First-principles data

Crystal & Symmetry & System & Method & Remark & Result \\
\hline
Ga₄In₄P₃As₅ & P3m1 & neutral In-on-As antisite defect (InAs) (site 3 of 5), calculated in a cell of 48 atoms & HSE03 & doubtful: the moment doesn't fit the electron count, so bands are partly filled on this k-mesh & theoretical energy gap between occupied and unoccupied states 0.000 eV; total spin magnetic moment of the cell 1 μ_B; highest spin moment of any atom 0.157 μ_B \\
Cu₃SrSi₂(10-10) slab & P6₃/mmc & film 10.4 angstroms in thickness & r2SCAN+D3(BJ) & - & density of states within about 0.2 eV of the Fermi energy 0.330 states/eV per atom \\
IrLaGe(11-20) slab & P6₃/mmc & film 4.3 angstroms in thickness & HISS & doubtful & density of states within about 0.2 eV of the Fermi energy 0.421 states/eV per atom \\
RbK₂Cs₃S₆ & Imm2 & - & r2SCAN & doubtful & hole eff. mass (directional harmonic avg.) 2.519 m_0 \\
La₄Br₅Cl & C2/m & neutral La-site vacancy (VLa) (next to 4 Br and 2 Cl), 30-atom simulation cell, with respect to the elemental phases & HSE06 & doubtful: it includes the strain energy of another functional's geometry & defect formation enthalpy ΔH_f -0.10 eV \\
PdNi2Al3 & P4/mmm & (101) surface, 8.3 Å film & PBEsol & - & work function Φ 4.54 eV \\
Hf5MoRu4 & P4/mmm & - & PET-OMat-S (machine-learned potential) & - & E_f -0.63 eV per atom \\
Ru₂NaKO₆ & C2/c & - & PBEsol & not the ground state & highest spin moment of any atom 0.452 μ_B \\
RhLa₂Se & R-3m & - & HSEsol+SOC & - & theoretical band gap 0.00 eV \\
gamma-Y₂Si₂O₇ & - & substitutional Sb impurity at the Si site (SbSi), 1 out of 8 & SCAN0 & - & theoretical energy gap between occupied and unoccupied states 3.099 eV; total spin magnetic moment of the cell 1 μ_B; highest spin moment of any atom 0.329 μ_B \\
MoP₂ & Cmc2₁ & substitutional Gd impurity at the Mo site (GdMo), 1 out of 12 & MACE-MPA-0 (machine-learned potential) & - & ΔE_sub 1.37 eV \\
Zn₂CoSc₃(110) slab & P4/mmm & film 4.5 angstroms in thickness & PBEsol & - & density of states within about 0.2 eV of the Fermi energy 1.031 states/eV per atom \\